DFT results

According to scalar-relativistic ωB97M-V, the isolated neutral As–Pt diatomic system (lowest electronic state found, head-on collision, vs. center-of-mass energy) (remark: not checked against measurements) has an apsis of the collision at 300 eV of 0.919 Å, an apsis of the collision at 1000 eV of 0.680 Å and an apsis of the collision at 3000 eV of 0.503 Å.

According to scalar-relativistic ωB97M-V, the isolated neutral Rh–In diatomic system (lowest electronic state found, head-on collision, vs. center-of-mass energy) (remark: not checked against measurements) has an apsis of the collision at 1 eV of 1.943 Å, an apsis of the collision at 3 eV of 1.855 Å, an apsis of the collision at 10 eV of 1.686 Å, an apsis of the collision at 30 eV of 1.476 Å, an apsis of the collision at 100 eV of 1.206 Å and an apsis of the collision at 300 eV of 0.950 Å.

At the scalar-relativistic r2SCAN level, a pair of neutral Cr atoms in vacuum (lowest electronic state found, head-on collision, vs. center-of-mass energy) (remark: not checked against measurements) shows an apsis of the collision at 1 eV of 1.485 Å, an apsis of the collision at 3 eV of 1.374 Å, an apsis of the collision at 10 eV of 1.231 Å, an apsis of the collision at 30 eV of 1.074 Å, an apsis of the collision at 100 eV of 0.871 Å and an apsis of the collision at 300 eV of 0.686 Å.

According to scalar-relativistic ωB97M-V, the isolated neutral N–Co diatomic system (lowest electronic state found, head-on collision, vs. center-of-mass energy) (remark: not checked against measurements) has an apsis of the collision at 1 eV of 1.268 Å, an apsis of the collision at 3 eV of 1.198 Å, an apsis of the collision at 10 eV of 1.067 Å, an apsis of the collision at 30 eV of 0.901 Å, an apsis of the collision at 100 eV of 0.703 Å and an apsis of the collision at 300 eV of 0.537 Å.

According to scalar-relativistic ωB97M-V, an isolated pair of neutral H and Ge atoms (lowest electronic state found, head-on collision, by centre-of-mass energy) (remark: not checked against measurements) has an apsis of the collision at 1000 eV of 0.1648 Å and an apsis of the collision at 3000 eV of 0.0843 Å.

According to scalar-relativistic LDA, the isolated neutral O–Zr diatomic system (lowest electronic state found, head-on collision, vs. center-of-mass energy) (remark: not checked against measurements) has an apsis of the collision at 1 eV of 1.250 Å, an apsis of the collision at 3 eV of 1.222 Å, an apsis of the collision at 10 eV of 1.146 Å, an apsis of the collision at 30 eV of 1.017 Å, an apsis of the collision at 100 eV of 0.829 Å and an apsis of the collision at 300 eV of 0.641 Å.

According to scalar-relativistic PBE0, the isolated neutral Ti–Bi diatomic system (lowest electronic state found, head-on collision, vs. center-of-mass energy) (remark: not checked against measurements; lacks spin-orbit coupling, which matters here) has an apsis of the collision at 1 eV of 2.062 Å, an apsis of the collision at 3 eV of 1.945 Å, an apsis of the collision at 10 eV of 1.731 Å, an apsis of the collision at 30 eV of 1.479 Å and an apsis of the collision at 100 eV of 1.176 Å.

At the scalar-relativistic CCSD(T) level, the isolated neutral Be–Ag diatomic system (lowest electronic state found, head-on collision, vs. center-of-mass energy) (remark: not checked against measurements) shows an apsis of the collision at 1 eV of 1.630 Å, an apsis of the collision at 3 eV of 1.487 Å, an apsis of the collision at 10 eV of 1.256 Å, an apsis of the collision at 30 eV of 1.021 Å, an apsis of the collision at 100 eV of 0.778 Å and an apsis of the collision at 300 eV of 0.557 Å.

At the scalar-relativistic MP2 level, the isolated neutral N–Sc diatomic system (lowest electronic state found, head-on collision, vs. center-of-mass energy) (remark: not checked against measurements) shows an apsis of the collision at 1 eV of 1.256 Å, an apsis of the collision at 3 eV of 1.204 Å, an apsis of the collision at 10 eV of 1.085 Å, an apsis of the collision at 100 eV of 0.730 Å, an apsis of the collision at 1000 eV of 0.3415 Å and an apsis of the collision at 3000 eV of 0.209 Å.

At the scalar-relativistic LDA level, the isolated neutral Lu–Hf diatomic system (lowest electronic state found, head-on collision, vs. center-of-mass energy) (remark: not checked against measurements; lacks spin-orbit coupling, which matters here) shows an apsis of the collision at 1 eV of 1.927 Å, an apsis of the collision at 3 eV of 1.829 Å, an apsis of the collision at 10 eV of 1.649 Å, an apsis of the collision at 30 eV of 1.437 Å and an apsis of the collision at 100 eV of 1.185 Å.

According to scalar-relativistic MP2, the isolated neutral Ca–Tl diatomic system (lowest electronic state found, head-on collision, vs. center-of-mass energy) (remark: not checked against measurements; lacks spin-orbit coupling, which matters here) has an apsis of the collision at 1 eV of 2.443 Å, an apsis of the collision at 3 eV of 2.148 Å, an apsis of the collision at 10 eV of 1.806 Å, an apsis of the collision at 30 eV of 1.485 Å and an apsis of the collision at 100 eV of 1.152 Å.

At the scalar-relativistic PBE0 level, the isolated neutral N–Br diatomic system (lowest electronic state found, head-on collision, vs. center-of-mass energy) (remark: not checked against measurements) shows an apsis of the collision at 1 eV of 1.388 Å, an apsis of the collision at 3 eV of 1.327 Å, an apsis of the collision at 10 eV of 1.202 Å, an apsis of the collision at 30 eV of 1.039 Å, an apsis of the collision at 100 eV of 0.824 Å and an apsis of the collision at 300 eV of 0.603 Å.

According to scalar-relativistic PBE0, the isolated neutral Zr–Tc diatomic system (lowest electronic state found, head-on collision, vs. center-of-mass energy) (remark: not checked against measurements) has an apsis of the collision at 1 eV of 1.609 Å, an apsis of the collision at 3 eV of 1.564 Å, an apsis of the collision at 10 eV of 1.467 Å, an apsis of the collision at 30 eV of 1.320 Å, an apsis of the collision at 100 eV of 1.109 Å and an apsis of the collision at 300 eV of 0.901 Å.

At the scalar-relativistic CCSD(T) level, the isolated neutral Be–N diatomic system (lowest electronic state found, head-on collision, vs. center-of-mass energy) (remark: not checked against measurements) shows an apsis of the collision at 1000 eV of 0.1702 Å and an apsis of the collision at 3000 eV of 0.0837 Å.

At the scalar-relativistic MP2 level, the isolated neutral Y–Sn diatomic system (lowest electronic state found, head-on collision, vs. center-of-mass energy) (remark: not checked against measurements) shows an apsis of the collision at 1000 eV of 0.696 Å and an apsis of the collision at 3000 eV of 0.4903 Å.

At the scalar-relativistic r2SCAN level, the isolated neutral Co–Os diatomic system (lowest electronic state found, head-on collision, vs. center-of-mass energy) (remark: not checked against measurements; r2SCAN's free Co atom has a configuration that isn't the lowest in CCSD(T); lacks spin-orbit coupling, which matters here) shows an apsis of the collision at 1 eV of 1.657 Å, an apsis of the collision at 3 eV of 1.593 Å, an apsis of the collision at 10 eV of 1.457 Å, an apsis of the collision at 30 eV of 1.274 Å and an apsis of the collision at 100 eV of 1.056 Å.

At the scalar-relativistic r2SCAN level, the isolated neutral Ti–Hf diatomic system (lowest electronic state found, head-on collision, vs. center-of-mass energy) (remark: not checked against measurements; r2SCAN's free Ti atom has a configuration that isn't the lowest in CCSD(T); lacks spin-orbit coupling, which matters here) shows an apsis of the collision at 1 eV of 1.725 Å, an apsis of the collision at 3 eV of 1.644 Å, an apsis of the collision at 10 eV of 1.487 Å, an apsis of the collision at 30 eV of 1.296 Å and an apsis of the collision at 100 eV of 1.050 Å.

According to scalar-relativistic PBE0, the isolated neutral Ca–Sr diatomic system (lowest electronic state found, head-on collision, vs. center-of-mass energy) (remark: not checked against measurements) has an apsis of the collision at 1000 eV of 0.555 Å and an apsis of the collision at 3000 eV of 0.3816 Å.

According to scalar-relativistic ωB97M-V, an isolated pair of neutral Ge and In atoms (lowest electronic state found, head-on collision, by centre-of-mass energy) (remark: not checked against measurements; the basis may hold a barely bound electron too tightly) has an apsis of the collision at 3000 eV of 0.4607 Å.

According to scalar-relativistic MP2, an isolated pair of neutral Tc and Ba atoms (lowest electronic state found, head-on collision, by centre-of-mass energy) (remark: not checked against measurements; less sure, as one determinant describes the pair poorly) has an apsis of the collision at 3000 eV of 0.516 Å.

According to scalar-relativistic Hartree-Fock, the isolated neutral Li–Ni diatomic system (lowest electronic state found, head-on collision, vs. center-of-mass energy) (remark: not checked against measurements) has an apsis of the collision at 3 eV of 1.630 Å, an apsis of the collision at 10 eV of 1.148 Å, an apsis of the collision at 30 eV of 0.853 Å, an apsis of the collision at 100 eV of 0.612 Å, an apsis of the collision at 300 eV of 0.4183 Å and an apsis of the collision at 1000 eV of 0.2613 Å.

According to scalar-relativistic MP2, the isolated neutral Al–P diatomic system (lowest electronic state found, head-on collision, vs. center-of-mass energy) (remark: not checked against measurements) has an apsis of the collision at 1 eV of 1.669 Å, an apsis of the collision at 3 eV of 1.578 Å, an apsis of the collision at 10 eV of 1.394 Å, an apsis of the collision at 30 eV of 1.142 Å, an apsis of the collision at 100 eV of 0.832 Å and an apsis of the collision at 300 eV of 0.605 Å.

According to scalar-relativistic r2SCAN, the isolated neutral Ar–Ni diatomic system (lowest electronic state found, head-on collision, vs. center-of-mass energy) (remark: not checked against measurements) has an apsis of the collision at 1000 eV of 0.4945 Å and an apsis of the collision at 3000 eV of 0.3298 Å.

At the scalar-relativistic Hartree-Fock level, the isolated neutral As–Au diatomic system (lowest electronic state found, head-on collision, vs. center-of-mass energy) (remark: not checked against measurements) shows an apsis of the collision at 1 eV of 1.999 Å, an apsis of the collision at 3 eV of 1.865 Å, an apsis of the collision at 10 eV of 1.654 Å, an apsis of the collision at 30 eV of 1.426 Å, an apsis of the collision at 100 eV of 1.165 Å and an apsis of the collision at 300 eV of 0.929 Å.

At the scalar-relativistic PBE0 level, the isolated neutral Pd–Hg diatomic system (lowest electronic state found, head-on collision, vs. center-of-mass energy) (remark: not checked against measurements) shows an apsis of the collision at 1000 eV of 0.749 Å and an apsis of the collision at 3000 eV of 0.551 Å.

According to scalar-relativistic r2SCAN, the isolated neutral Nb–Sn diatomic system (lowest electronic state found, head-on collision, vs. center-of-mass energy) (remark: not checked against measurements) has an apsis of the collision at 1 eV of 2.046 Å, an apsis of the collision at 3 eV of 1.945 Å, an apsis of the collision at 10 eV of 1.753 Å, an apsis of the collision at 30 eV of 1.507 Å, an apsis of the collision at 100 eV of 1.212 Å and an apsis of the collision at 300 eV of 0.944 Å.

At the scalar-relativistic r2SCAN level, the isolated neutral O–Sb diatomic system (lowest electronic state found, head-on collision, vs. center-of-mass energy) (remark: not checked against measurements) shows an apsis of the collision at 1000 eV of 0.4702 Å and an apsis of the collision at 3000 eV of 0.3034 Å.

According to scalar-relativistic MP2, the isolated neutral Ne–I diatomic system (lowest electronic state found, head-on collision, vs. center-of-mass energy) (remark: not checked against measurements) has an apsis of the collision at 1000 eV of 0.505 Å and an apsis of the collision at 3000 eV of 0.3357 Å.

At the scalar-relativistic MP2 level, the isolated neutral Sc–Re diatomic system (lowest electronic state found, head-on collision, vs. center-of-mass energy) (remark: not checked against measurements; lacks spin-orbit coupling, which matters here; less sure, as one determinant describes the pair poorly; far from CCSD(T), as second order isn't enough) shows an apsis of the collision at 1 eV of 1.608 Å.

According to scalar-relativistic PBE0, the isolated neutral K–Au diatomic system (lowest electronic state found, head-on collision, vs. center-of-mass energy) (remark: not checked against measurements) has an apsis of the collision at 1 eV of 1.984 Å, an apsis of the collision at 3 eV of 1.858 Å, an apsis of the collision at 10 eV of 1.631 Å, an apsis of the collision at 30 eV of 1.382 Å, an apsis of the collision at 100 eV of 1.099 Å and an apsis of the collision at 300 eV of 0.859 Å.

According to scalar-relativistic Hartree-Fock, the isolated neutral Fe–Pb diatomic system (lowest electronic state found, head-on collision, vs. center-of-mass energy) (remark: not checked against measurements) has an apsis of the collision at 1000 eV of 0.662 Å and an apsis of the collision at 3000 eV of 0.4822 Å.

According to scalar-relativistic ωB97M-V, the isolated neutral Rh–Re diatomic system (lowest electronic state found, head-on collision, vs. center-of-mass energy) (remark: not checked against measurements) has an apsis of the collision at 300 eV of 0.951 Å, an apsis of the collision at 1000 eV of 0.725 Å and an apsis of the collision at 3000 eV of 0.533 Å.